Calculated properties

[r2SCAN+rVV10] ferroelectric Pca2_1 ZrO2(001) film sandwiched between W(110) electrodes under short-circuit conditions, 8 cation planes thick, bcc W strained to fit the film, abrupt single-domain model, polarization counted from cubic fluorite, with 1/2 F added for each outermost cation at its top interface, polarized toward the top interface (remark: the same calculation in HSE06 missed its lab check): electron Schottky barrier height with polarization pointing away from the interface = 1.58 eV, Schottky barrier for electrons ΦBn (P toward the contact) = 1.74 eV, Schottky barrier for holes ΦBp (P away from the contact) = 2.83 eV, depth of the valence-band maximum below the electrode Fermi level (P toward the interface) = 2.67 eV
[DD-RSH-CAM] MgZnSe2 (P-4m2), Na on Zn's site, an ordered alloy: distance between Na and its nearest neighbor Se in the +2 charge state = 2.60 angstrom, distance of the Na atom from the lattice site, charge +2 = 0.96 angstrom, distance between Na and its nearest neighbor Se in the +1 charge state = 2.59 angstrom, distance of the Na atom from the lattice site, charge +1 = 0.77 angstrom, distance between Na and its nearest neighbor Se in the -1 charge state = 2.68 angstrom, distance of the Na atom from the lattice site, charge -1 = 0.02 angstrom
[r2SCAN+rVV10 on rescaled PBEsol geometries] molybdenum (Im-3m, No. 229), Pb solute atom at the (110) surface, referenced to substitutional Pb on a mid-terrace Mo site in the topmost layer, unreconstructed stepped (5 4 -1) with 11.5 Å terraces and step edges parallel to [1-11], one Pb every 8.1 Å along the step direction (remark: not checked against measurements): substitutional site energy at a step-edge Mo position = -0.32 eV, site energy as a step-attached adatom (extra Mo atom referenced to the bulk) = -0.28 eV, terrace adatom site energy E_site (bulk reference for the extra host Mo atom) = 0.45 eV
[r²SCAN] Si DB with three O nearest neighbours near the interface of SiO2/4H-SiC, polar faces, 4.6 Å into the amorphous SiO2 from interface 1, the Si face, (0001), of 4H-SiC against SiO2, total charge +1, reaction: Si-H → bare Si + H on a nearby anion (remark: one path at one site in one model; the same calculation in HSE06 missed its lab check): energy of the transition state relative to the neutral passivated site alone and a hole at the valence edge of 4H-SiC = 2.84 eV
[r2SCAN with a full core hole] amorphous InGaZnO_x (In/Ga/Zn molar ratio 2/3/1), O atom (neighbours In at 2.08 Å (which has 6 O), In at 2.09 Å (6 O), In at 2.14 Å (6 O)), melt-quench model no. 7, without defects, 1 eV smearing, energy calibration from the experimental ZnO peak position (remark: not checked against measurements; a learned potential made the glass): O K-edge XAS peak cross-section (1st of 2 peaks) = 1.34 Mb, O K-edge XAS intensity at the top of peak 2 of 2 (as a cross section) = 0.76 Mb
[r²SCAN] glassy Ga2O3, Ga atom (bonded to 4 O; 3.81 Å from the defect) at interstitial H (charge -1; as H on metal; nearest metals Ga at 1.6 Å, Ga at 1.8 Å, Ga at 3.3 Å, Ga at 3.3 Å and Ga at 3.4 Å) (remark: not checked against measurements; a learned potential made the glass; usually not the lowest form at this charge; without the cell's charged background, about 0.2 eV higher per unit of positive charge; with the core hole its sign may differ): initial-state chemical shift of the Ga 1s binding energy from its mean in the defect-free film = -0.12 eV, Ga 1s binding energy shift in the initial-state approximation, relative to the same atom without the defect = -0.01 eV
[RPBE//rev-vdW-DF2] decomposition of adsorbed SiBrCl3 to adsorbed SiBrCl2 and adsorbed Cl on silicon-terminated HfSi(210) (indexed with b < c < a): transition-state energy relative to the gas-phase reactant = 0.65 eV
[HSE06 on r2SCAN geometries] non-crystalline In-Ga oxide of metal composition In:Ga = 3:1, O atom (bonded to 4 In; 2.80 Å from the defect) at an O vacancy (charge +2; the missing O was bonded to 3 In and 1 Ga; nearest metals In at 2.0 Å, In at 2.0 Å, Ga at 2.2 Å, In at 2.6 Å and Ga at 3.7 Å) (remark: such values missed their lab check; a learned potential made the glass): nuclear quadrupole coupling constant C_Q of ¹⁷O = 6.99 MHz
[binary-encounter-Bethe (BEB) theory on G0W0 levels//ωB97X-D3(BJ)] gaseous TaF5(NMe3), name: pentafluoro(trimethylamine)tantalum (remark: not checked against measurements): electron-impact total ionization cross section (TICS) at 12 eV = 0.0139 Å², electron-impact total ionization cross section (TICS) at 15 eV = 0.466 Å², electron-impact total ionization cross section (TICS) at 20 eV = 3.93 Å², electron-impact total ionization cross section (TICS) at 30 eV = 10.3 Å², electron-impact total ionization cross section (TICS) at 50 eV = 16.8 Å², electron-impact total ionization cross section (TICS) at 70 eV = 19.2 Å²
[rev-vdW-DF2] solid C16H36N2O2Sb2 (SMILES CC(C)(C)[O][Sb]12=[Sb]([O]C(C)(C)C)([N]1C(C)(C)C)[N]2C(C)(C)C), molecular crystal in the P21/c structure, primitive cell of 2 formula units (remark: this method missed its lab check on differences between like compounds; this functional's sublimation energies depend on the pseudopotentials): static-lattice sublimation energy = 130.9 kJ/mol, subl. enthalpy (298 K) = 128.0 kJ/mol, crystal dissociation energy into unrelaxed monomers = 135.1 kJ/mol, negative of the monomer deformation energy in the crystal (−E_def) = -4.1 kJ/mol
[PBEsol on HSE06 geometries] rutile titania (P42/mnm, No. 136), Pd_Ti, charge +1, spin 1/2, about C1 symmetry, nucleus: Pd with 6 O at 1.94 to 1.98 Å, part of the defect, 1.94 Å from the atom with the most spin (remark: a lower, rearranged state exists): spin density integrated over the atom's Voronoi cell = 0.129 electrons
[RPBE on r2SCAN+rVV10 geometries] isolated Mn atom on suspended defect-free single-layer 2H-WSe2, strained 2% biaxially in tension (remark: the same calculation in r2SCAN+rVV10 missed its lab check): adsorption energy at the most stable site, relative to the isolated atom (positive = bound) = 0.26 eV, saddle-point energy for passing through, measured from the free-atom limit = 0.90 eV
[r2SCAN+rVV10] Si(111), with one Cl on each top Si atom, etch step Cl(g) → Cl (on the site's own Si), with the surface's Si-Si and Si-Si (the named bond) parted, and Si-Cl formed (the first reaction of Cl• near the Si-Si back bond of (*Si)2SiCl2; once the site has reacted with 1 Cl2), 1.15 nm² cell (remark: an adsorbed atom starts beneath the surface; includes the strain of a crowded layer): silicon-chlorine distance in the transition-state geometry, for the bond that forms = 2.76 angstrom, ν_imag of the transition state (lower bound) = 210 1/cm
[optB86b-vdW on r2SCAN geometries] TiAlN2 (I41/amd, No. 141), Mg_i, ordered phase of the alloy (remark: not checked against measurements; a lower, disordered structure isn't counted; it pushes an atom of Al off its site): dissolution energy of Mg, referenced to bulk Mg = 8.18 eV
[LAK with a full core hole on r2SCAN geometries] amorphous InGaZnO_x (In/Ga/Zn molar ratio 3/1/2), O atom (neighbours Ga at 1.87 Å (which has 4 O), Zn at 1.97 Å (4 O), In at 2.13 Å (5 O)), melt-quench model no. 5, without defects, 1 eV smearing, energy calibration from the experimental ZnO peak position (remark: not checked against measurements; a learned potential made the glass): O K-edge XAS peak cross-section (1st of 4 peaks) = 1.00 Mb, O K-edge XAS intensity at the top of peak 2 of 4 (as a cross section) = 0.88 Mb, O K-edge absorption cross section at the 3rd of 4 peaks = 0.74 Mb, σ_abs at the 4th of 4 O K-edge maxima = 0.44 Mb
[BEEF-vdW on rev-vdW-DF2 geometries] bare Nb(110), ordered monolayer of the thiol C10H5F17S (R-SH → RS* + ½ H2, R = 1H,1H,2H,2H-perfluorodecyl), 3.26 molecules per nm², 1 per cell (remark: this kind of calculation missed its lab check; such changes were mostly too negative): work function shift relative to the uncoated surface = 0.23 eV